Computed values

| Formula | Case | Method | Remark | Result |
|---|---|---|---|---|
| a-SiO2 slab with 4.1 surface OH per nm² | reaction O-H* + Ru(EtCp)2 → O-Ru(EtCp)* + EtCpH (Ru(EtCp)2 = bis(ethylcyclopentadienyl)ruthenium) at a full inhibitor layer of (dimethylamino)dimethyl(octyl)silane (bound by SiMe2(nOct)(NMe2) + H* → SiC10H23* + C2H7N; 2.8 per nm²), less one molecule per cell,, 1.45 nm² supercell | r2SCAN+rVV10 | an unconfirmed saddle; one patch of a glass that a learned potential made; the reference layer relaxed to a lower form; the slab has a lower form | qB(reacting O, TS) from Bader charge analysis -1.55 e; qB(reacting H, TS) from Bader charge analysis 0.12 e; qB(reacting Ru, TS) from Bader charge analysis 0.80 e; qB(reacting C, TS) from Bader charge analysis -0.05 e |
| amorphous HfO2 with 6.7 OH per nm² | reaction O-H* + ZnEt2 → O-ZnEt* + C2H6 (ZnEt2 = diethylzinc) at a full inhibitor layer of butanethiol (bound by BuSH + OH* → C4H9S* + H2O; 3.3 per nm²), 1.19 nm² cell | r2SCAN+rVV10 | one patch of a glass that a learned potential made | qB(reacting O, TS) from Bader charge analysis -1.30 e; qB(reacting H, TS) from Bader charge analysis 0.49 e; qB(reacting Zn, TS) from Bader charge analysis 0.88 e; qB(reacting C, TS) from Bader charge analysis -0.38 e |